Calculated properties

| compound | symmetry | case | functional | cell volume per atom [Å³/atom] |
|---|---|---|---|---|
| LaPdGa2 | Cmmm | -3% uniaxial strain along [001] | MACE-MPA-0 (machine-learned potential) | 21.4 |
| AgCuAl2 | P4mm | -3% uniaxial strain along [100] | PET-OMat-S (machine-learned potential) | 15.2 |
| CoNiAl | F-43m | - | SevenNet-l3i5 (machine-learned potential) | 13.4 |
| BaPbSn2O6 | Amm2 | - | PBEsol | 13.9 |
| Pt6HgSn | R-3m | - | SevenNet-l3i5 (machine-learned potential) | 17.0 |
| HfZrO4 | P-4m2 | -2.25% biaxial strain in the (001) plane | PBEsol | 10.6 |
| dicesium chromium tetrachloride | I4/mmm | +1% biaxial strain in the (001) plane | PBEsol | 30.2 |
| InScGaAlO6 | R3 | +0.75% uniaxial strain along [0001] | PBEsol | 10.6 |
| CrFe3O6 | R3 | - | CHGNet 0.3.0 (machine-learned potential) | 10.5 |
| Sn3SeTe2 | C2/m | -1.6% uniaxial strain along [010] | PET-MAD-S 1.6 (machine-learned potential) | 30.7 |
| ordered Mg0.5Cd0.5Ga2O4 | F-43m | +2% uniaxial strain along [110] | GFN1-xTB (tight binding) | 11.6 |
| double perovskite La2CrFeO6 | R-3 | -1.5% uniaxial strain along [1-100] | PBEsol | 11.6 |